First-principles data

When La₂Au₃Si₃ [Pmmn] is calculated with r²SCAN, the interband ε2 averaged over 800–2500 nm is 27.